Simulation summary

With hybrid DFT (HSE06), we obtain for Au2KCs3AsP in Pm, No. 6 ((001) plane strained biaxially by -1%) a calculated band gap of 1.4 eV.
With optB88-vdW, we obtain for Zn4Y3LaCa4 in Cm, No. 8 an electronic DOS in a window of about ±0.4 eV centered on the Fermi energy of 0.966 states/eV per atom.
Calculations on AgCaTeCl in R-3m, No. 166 with PET-OMat-S+D3(BJ) (machine-learned potential) yield a B0 of 45 GPa.
Calculations on HfHgLaSb3 in P21/m, No. 11 with MACE-MPA-0 (machine-learned potential) yield an atomic volume of 28 Å³ per atom.
Calculations on ZnLiNaSe2 in P3m1, No. 156 with DFT (PBEsol) (remark: doubtful) yield a low-frequency dielectric constant of 11.
With HISS, we obtain for CuAgAsO4 in I-4, No. 82 (remark: doubtful: it relaxed to a cell whose proportions differ from the given one's by over 8%) a Debye temperature derived from elastic moduli of 291.0 K.
Calculations on Ag4Rb2KCsTe4 in I4mm, No. 107 with DFT (PBEsol) yield an electron effective mass m* of 0.14 m_e.
Calculations on Eu2PdCuP2 in P-6m2 with MACE-MPA-0 (machine-learned potential) yield an E_form of -1.0 eV/atom.
Calculations on Ag5Pt in P4/mmm, No. 123 with TM yield an E_form of 0.0 eV/atom.
With r2SCAN+SOC, we obtain for Cs5AgCl4 in I4/mmm (+1.6% uniaxial strain along [001]) a calculated band gap of 1.7 eV.
With PBEsol+DMFT, we obtain for Mn2BaSb2O in P4/mmm, No. 123 a calculated band gap of 0.0 eV.
Calculations on SnCd3Se4 in I-42m, No. 121 with MACE-MPA-0 (machine-learned potential) yield a lowest q = 0 optical phonon frequency ν_opt (minus sign if imaginary) of 27.12 cm^-1.
Calculations on VZr2C3 in Immm, No. 71 with DFT (r2SCAN) yield a ρ_calc of 6.372 g/cm^3, an average nearest-neighbour interatomic distance of 2.225 Å, a unit cell dimension a of 3.205 Å, a unit cell dimension b of 4.566 Å, a length of lattice vector c of 9.596 Å and a ⟨d⟩ from the V site to its 6 NNs of 2.219 Å.
Calculations on Cu2Cs2Cl2IBr in Amm2, No. 38 with DFT (PBEsol) yield a lowest q = 0 optical phonon frequency ν_opt (minus sign if imaginary) of 37.02 cm^-1.
With MACE-MPA-0 (machine-learned potential), we obtain for PdHf5 in P4/mmm, No. 123 an E_form of -0.2 eV/atom.
With r2SCAN+rVV10, we obtain for In2AlYF8 in P-1, No. 2 (remark: doubtful) an electron effective mass m* of 0.56 m_e.
With PET-OMAD-S (machine-learned potential), we obtain for Al3CoPt2 in P4/mmm, No. 123 (-0.75% uniaxial deformation along [110]) (remark: without LO-TO splitting) a highest optical phonon frequency at Γ of 345 cm^-1.
With rev-vdW-DF2, we obtain for AlS in R-3m, No. 166 (remark: without LO-TO splitting) a highest optical phonon frequency at Γ of 490 cm^-1.
Calculations on TeSe2 in R-3m, No. 166 ((0001) plane strained biaxially by +3%) with CHGNet 0.3.0+D3(BJ) (machine-learned potential) (remark: doubtful: it relaxed to a cell whose proportions differ from the given one's by over 8%) yield an atomic volume of 26 Å³ per atom.
With DFT (r2SCAN), we obtain for Al6P3AsSb2 in P3m1, No. 156 (remark: without LO-TO splitting) a highest optical phonon frequency at Γ of 452 cm^-1.
In the lab, AlF3 (R-3c) shows a formation enthalpy of -1504 kJ/mol (298 K). Calculations on alpha-AlF3 in R-3c, No. 167 with DFT (r2SCAN) yield an E_form of -3.9 eV/atom.
Calculations on NiSi2P3 in Imm2, No. 44 with DFT (PBEsol) (remark: without LO-TO splitting) yield a highest optical phonon frequency at Γ of 508 cm^-1.
With HSE06+D3(BJ), we obtain for TaHf3S6Se2 in C2/m, No. 12 a calculated band gap of 0.0 eV.
Calculations on Mg2Cd2S3Se in Pmm2, No. 25 with DFT (r2SCAN) yield an atomic volume of 25 Å³ per atom.